Task: estimate the r2SCAN meta-GGA result for a neutral strontium vacancy (V_Sr) (16-fold site) in Sr5Al5Sn (P-6m2, no. 187) (supercell size: 44 atoms).
Answer: average displacement of first-nearest-neighbor atoms away from the defect site -0.034 Å and maximum host-atom displacement 0.311 Å

Task: estimate the r2SCAN meta-GGA result for a neutral boron interstitial (B_i) in Y3GeTe2 (P-3m1, no. 164) (supercell size: 24 atoms).
Answer: D(E) averaged from about 0.4 eV below to about 0.4 eV above EF 0.351 states/eV per atom

Task: estimate the r2SCAN meta-GGA result for Ti3VGeSi7 (P2, no. 3).
Answer: D(E) averaged from about 0.4 eV below to about 0.4 eV above EF 0.320 states/eV per atom

Task: estimate the DFT (PBEsol) result for the RuZn2Si (10-10) surface (P63/mmc, no. 194) (film 6.9 angstroms in thickness).
Answer: work function Φ 4.29 eV

Task: estimate the r2SCAN meta-GGA result for a neutral platinum vacancy (V_Pt) (site 1 of 3) in WPt5 (Cmmm, no. 65) (supercell size: 36 atoms).
Answer: average displacement of first-nearest-neighbor atoms away from the defect site -0.083 Å and maximum host-atom displacement 0.123 Å

Q: What does GAM give for the Ti6PtGe2 (10-10) surface (P-62m, no. 189) (film 12.4 angstroms in thickness)?
A: The work function Φ is 3.89 eV.

Q: What does r2SCAN meta-GGA give for the CaCu2As2 (11-20) surface (P-3m1, no. 164) (film 6.0 angstroms in thickness)?
A: The work function Φ is 4.21 eV.

Task: estimate the DFT (PBEsol) result for Zr substituting for Mn in D019 Mn3Ga (P63/mmc) (1 in 18) (remark: not the ground state).
Answer: D(E) averaged from about 0.4 eV below to about 0.4 eV above EF 1.214 states/eV per atom, spin polarization near EF 30.01 %, net spin magnetization integrated over the cell 24.21 Bohr magnetons and highest spin magnetic moment among all atomic sites 1.670 Bohr magnetons

Q: What does r2SCAN+rVV10+SOC give for a neutral Y interstitial in BaYB12 (P4/mmm) (28-atom cell, from the pure elements)?
A: The ΔEf is 5.42 eV.

Q: What does PBEsol+U give for NiTaO4 (I41md, no. 109)?
A: The theoretical band gap is 0.73 eV.

Task: estimate the BEEF-vdW result for Y3TaO7 (P-1, no. 2).
Answer: theoretical max. energy gap near EF 3.800 eV and theoretical electronic gap between occupied and empty levels 3.800 eV

Task: estimate the HSE06 hybrid DFT result for sulfur-site phosphorus (P_S) (5-fold site) in RbAlS2 (Ama2, no. 40) (1 in every 16 substituted).
Answer: lattice constant a 5.824 Å, b-axis lattice constant 12.53 Å, c-axis length 7.169 Å, average distance from the dopant site to its 2 nearest neighbors 2.365 Å and relative change in volume per atom 0.636 %

Q: What does HSE12 give for the LuH2O2Cl (010) surface (P21/m, no. 11) (film 5.2 angstroms in thickness)?
A: The E_vac − E_CBM is 2.37 eV.

Task: estimate the TASK result for the SrPtZn (10-10) surface (P-62m, no. 189) (film 6.3 angstroms in thickness).
Answer: work function Φ 1.66 eV

Q: What does DFT-LDA give for the HfSeTe (100) surface (F-43m, no. 216) (film 9.7 angstroms in thickness) (remark: doubtful: it includes the strain energy of another functional's geometry)?
A: The γ_surf is 0.83 J/m^2.

Task: estimate the PBEsol+DMFT result for the Fe (11-20) surface (P6/mmm, no. 191) (film 3.8 angstroms in thickness).
Answer: theoretical band gap 0.00 eV
As measured, bulk Fe (phase not stated) has a band gap of 0 eV (a metal, no gap).